NaMnSb (P4/nmm, #129) by PBEsol+DMFT → maximum dynamically screened moment of a d shell in the paramagnetic state 4.786 μ_B, maximum equal-time d-shell moment 4.809 μ_B
ScZrRh2 (Fm-3m) by PBEsol+DMFT → maximum dynamically screened moment of a d shell in the paramagnetic state 0.066 μ_B, maximum equal-time d-shell moment 1.209 μ_B, quasiparticle mass enhancement 1.069
Ru5Ge (P2/m, #10), +2% [010] uniaxial strain, lateral dimensions fixed by PBEsol+DMFT → maximum dynamically screened moment of a d shell in the paramagnetic state 0.242 μ_B, maximum equal-time d-shell moment 1.591 μ_B, quasiparticle mass enhancement 1.242
MnFe3Co2Ni2 (C222) by PBEsol+DMFT → maximum dynamically screened moment of a d shell in the paramagnetic state 1.999 μ_B, maximum equal-time d-shell moment 2.743 μ_B, quasiparticle mass enhancement 3.015
WPt4Pd (Pmmm, #47) by PBEsol+DMFT → maximum dynamically screened moment of a d shell in the paramagnetic state 0.051 μ_B, maximum equal-time d-shell moment 0.745 μ_B, quasiparticle mass enhancement 1.020
Rh3AsP (I2_12_12_1, #24), biaxially strained by +2.4% in the (100) plane, cell otherwise fixed by PBEsol+DMFT → maximum dynamically screened moment of a d shell in the paramagnetic state 0.075 μ_B, maximum equal-time d-shell moment 1.193 μ_B, quasiparticle mass enhancement 1.120
antiperovskite Co3InN by PBEsol+DMFT → maximum dynamically screened moment of a d shell in the paramagnetic state 0.557 μ_B, maximum equal-time d-shell moment 1.496 μ_B, quasiparticle mass enhancement 2.167
TaNbWSi6 (Fmm2) by PBEsol+DMFT → maximum dynamically screened moment of a d shell in the paramagnetic state 0.018 μ_B, maximum equal-time d-shell moment 1.710 μ_B, quasiparticle mass enhancement 1.025
HfTiAg2 (P4mm) by PBEsol+DMFT → maximum dynamically screened moment of a d shell in the paramagnetic state 0.115 μ_B, maximum equal-time d-shell moment 1.667 μ_B, quasiparticle mass enhancement 1.096
ZrNbAl4 (F-43m, #216) by PBEsol+DMFT → maximum dynamically screened moment of a d shell in the paramagnetic state 0.023 μ_B, maximum equal-time d-shell moment 1.746 μ_B, quasiparticle mass enhancement 1.043
TaNb2Au6 (R-3m, #166), at 4 gigapascals by PBEsol+DMFT → maximum dynamically screened moment of a d shell in the paramagnetic state 0.108 μ_B, maximum equal-time d-shell moment 1.763 μ_B, quasiparticle mass enhancement 1.079
Bf-TiB by PBEsol+DMFT → maximum dynamically screened moment of a d shell in the paramagnetic state 0.121 μ_B, maximum equal-time d-shell moment 1.573 μ_B, quasiparticle mass enhancement 1.142
HfMnFe6Al4 (C2/m, #12) by PBEsol+DMFT → maximum dynamically screened moment of a d shell in the paramagnetic state 2.521 μ_B, maximum equal-time d-shell moment 2.951 μ_B
NiB4 (R-3m, #166), biaxially strained by +2% in the (0001) plane by PBEsol+DMFT → maximum dynamically screened moment of a d shell in the paramagnetic state 0.000 μ_B, maximum equal-time d-shell moment 1.053 μ_B, quasiparticle mass enhancement 1.060
HfTiO4 (I41/amd), on the lattice of HfSiO4 by PBEsol+DMFT → maximum dynamically screened moment of a d shell in the paramagnetic state 0.000 μ_B, maximum equal-time d-shell moment 1.251 μ_B
MoAl (P4/mmm, #123) by PBEsol+DMFT → maximum dynamically screened moment of a d shell in the paramagnetic state 0.124 μ_B, maximum equal-time d-shell moment 1.730 μ_B, quasiparticle mass enhancement 1.123